First-principles data

Q: What does DFT (r2SCAN) give for the (30-31) hexagonal TiRu6P4 surface (space group P-6m2, no. 187)?
A: The surface energy is 2.06 J m-2.

Q: What does DFT (r2SCAN) give for monoclinic TiTa3B4 (space group Cm, no. 8)?
A: The atomic volume is 11.1 Å^3/atom.

Q: What does Meep, on r2SCAN give for MoSi2-type Zr2Pd (space group I4/mmm, no. 139)?
A: The dense-line contrast of the mask is 92.3 % and the two-pitch best-focus delta of the mask is 11.4 nm.

Task: estimate the phonons alone in r2SCAN, at 300 K result for cubic Na3Pt4Ge4 (space group I-43m, no. 217).
Answer: electron mean free path λ at 300 K (r2SCAN) 9.7 nm

Q: What does DFT (r2SCAN) give for monoclinic Ta3C2O (space group C2/m, no. 12)?
A: The bulk modulus B_0 is 273 GPa.

Q: What does DFT (r2SCAN) give for AgHg2InSe4 (space group Cm)?
A: The formation energy is -0.38 eV per atom.

Q: What does r2SCAN+rVV10, from the optical spectrum give for trigonal Sc3Sb2Se (space group P-3m1, no. 164)?
A: The plasma frequency of the Drude term is 3.39 eV.

Q: What does DFT (r2SCAN) give for the (11-20) rhombohedral MgHgTe2 surface (space group R3m, no. 160)?
A: The surface energy is 0.26 J m-2.

Task: estimate the an independent-particle absorption spectrum with spin-orbit coupling (r2SCAN, with HSE06's shift) result for tetragonal Tl2MgSnTe4 (space group I-42m, no. 121) (gap: HSE06, wavelength: 589, thickness: 500).
Answer: theoretical blueshift of the optical absorption onset from the electronic band gap, spin–orbit effects included 0.60 eV, refractive index at 589 nm including spin-orbit coupling 4.07 and birefringence at 589 nm with SOC 0.487

Q: What does Boltzmann equation in r2SCAN give for CaBi4O9 (space group P2/c)?
A: The proportion of κ_L due to wave-like phonon tunnelling at 300 K (Boltzmann equation, r2SCAN) is 29.33 %, the ratio of maximum to minimum directional lattice thermal conductivity at 300 K from the Boltzmann transport equation with the r2SCAN functional is 1.34, the κ_lat along the lowest-conductivity axis (T = 300 K, BTE, r²SCAN) is 1.37 W/(m K), the average phonon broadening relative to mode frequency at 300 K from the BTE with the r2SCAN functional is 4.31 % and the average κ_L (r2SCAN, 300 K) is 1.54 W/(m K).

Task: estimate the Eliashberg theory (on r2SCAN's linear response, with PBEsol's spin-orbit correction) result for tetragonal HfTiN2 (space group P4/mmm, no. 123).
Answer: Sommerfeld constant from r2SCAN with any spin-orbit coupling correction included 7.71 mJ/(mol K²), anisotropic Eliashberg T_c (r2SCAN, with any spin-orbit correction) 17.7 K, electron-phonon coupling parameter λ_el-ph 1.03, T_c (isotropic Migdal–Eliashberg) 15.9 K, r2SCAN Fermi-surface spread of the superconducting gap Δ_k, including any spin-orbit correction 65 % and intrinsic London penetration depth 36 nm

Task: estimate the r2SCAN+U result for PtVO4 (space group Cmmm).
Answer: net magnetization 0.00 μ_B/atom